First-principles data

Pb2SSe (space group P4/mmm), -1.2% biaxial strain in the (110) plane / DFT (LDA) / strain energy per atom 4.394 meV per atom / ⟨σ∥⟩ (tension positive) -2.231 GPa
Hf6NbC4N3 (space group R3m), -2% biaxial strain parallel to (11-20) / PET-OMAD-S (machine-learned potential) / strain energy per atom 15.11 meV per atom / ⟨σ∥⟩ (tension positive) -10.59 GPa
wurtzite GaAs (space group P6_3mc), -1.5% biaxial strain parallel to (0001) / Tersoff (force field) / strain energy per atom 4.501 meV per atom / ⟨σ∥⟩ (tension positive) -2.166 GPa
Mo7Ag (space group C2/m), +1% biaxial strain parallel to (001) / PET-OMat-S (machine-learned potential) / strain energy per atom 3.410 meV per atom / ⟨σ∥⟩ (tension positive) 3.402 GPa
Sn2GeSiO8 (space group Cmmm), -3% uniaxial strain along [010], other dimensions held / rigid-ion Morse (force field) / strain energy per atom 15.99 meV per atom / σ_uniaxial (tensile > 0) -17.31 GPa
Cd3Hg2Te5 (space group R3m), +2% biaxial strain in the (100) plane, other dimensions held / Stillinger-Weber (force field) / strain energy per atom 8.082 meV per atom / ⟨σ∥⟩ (tension positive) 1.841 GPa
Fe2Co5 (space group I4/mmm), -1% biaxial strain parallel to (001) / EAM (force field) / strain energy per atom 0.556 meV per atom / ⟨σ∥⟩ (tension positive) -1.070 GPa
monoclinic ZrO2, +2% axial strain in the [010] direction / DFT-PBEsol / strain energy per atom 3.514 meV per atom / σ_uniaxial (tensile > 0) 5.108 GPa
WMoO6 (space group P21), +1.12% shear strain between [100] and [010] / DFT-PBEsol / strain energy per atom 0.247 meV per atom / τ 0.630 GPa
CuCr4VS8 (space group F-43m), +3% biaxial strain parallel to (001) / MACE-MPA-0 (machine-learned potential) (remark: not the ground state) / strain energy per atom 10.71 meV per atom / ⟨σ∥⟩ (tension positive) 3.216 GPa
HfZrAs2P2 (space group Pm), +2.4% axial strain in the [100] direction / PET-MAD-S 1.6 (machine-learned potential) / strain energy per atom 4.982 meV per atom / σ_uniaxial (tensile > 0) 3.682 GPa
ordered Cd0.5Zn0.5O (space group P3m1), +0.75% biaxial strain parallel to (10-10) / SevenNet-l3i5 (machine-learned potential) / strain energy per atom 0.713 meV per atom / ⟨σ∥⟩ (tension positive) 1.044 GPa